Computed values

formula	symmetry	case	method	WF [eV]	measured
MgCu2Si2	I4/mmm	(101) surface	DFT-PBEsol	3.7	-
DyTaN2	Pnma, No. 62	(012) face	DFT-r2SCAN	2.8	-
Pb4Bi3	I-43d	(110) surface	r2SCAN+rVV10	4.1	-
Mo3C2	C2/m, No. 12	(10-1) face	DFT (LDA)	4.7	-
Ti5RhSb3	P6_3/mcm, No. 193	(10-10) face	DFT-PBEsol	4.2	-
Pd2AgHg	P4/mmm, No. 123	(211) face	DFT-r2SCAN	4.6	-
W3Tc	Fm-3m, No. 225	(331) face	DFT-r2SCAN	4.5	-
Mo2CrB6P12	P-62m, No. 189	(0001) face, spin polarisation off	DFT-r2SCAN	5.6	-
Sc2NbB5	Cmcm, No. 63	(131) face	DFT-r2SCAN	3.8	-
Y4ZrRh2N	C2/c, No. 15	(311) face	DFT-PBEsol	2.8	-
Sr2Al	C2/m, No. 12	(001) face	DFT-r2SCAN	2.5	-
KTaSe3	P63/mmc	(11-20) surface	r2SCAN+rVV10	5.1	-
1T-germanium ditelluride	-	(11-21) face	r2SCAN+D4	4.9	-
K	P63/mmc	(110) surface	DFT-r2SCAN	2.4	K (Im-3m): work function = 2.39 eV (single crystal, (110) face)
L10 PtHg	-	(210) face	DFT-PBEsol	4.8	-
PtTe	R-3m, No. 166	(0001) face	r2SCAN+D4	4.7	-